Simulation summary

We ran DFT-PBE on BeNi2Ti (P4/mmm) (remark: doubtful: it includes the strain energy of another functional's geometry) and found that its E_f is -0.38 eV per atom.

When a sheet of GeBiSbTe4 (R3m) (1 layer) is calculated with rev-vdW-DF2, the E_f is -0.09 eV per atom.

Experiment gives AlSb (zincblende, F-43m) a formation enthalpy of -50.4 kJ/mol (298.15 K). When AlSb (I-4m2) is calculated with DFT (LDA) (remark: doubtful: it includes the strain energy of another functional's geometry), the E_f is 0.05 eV per atom.

When CSiZr2 (Pmc21) is calculated with DFT-PBE (remark: doubtful: it includes the strain energy of another functional's geometry), the E_f is -0.46 eV per atom.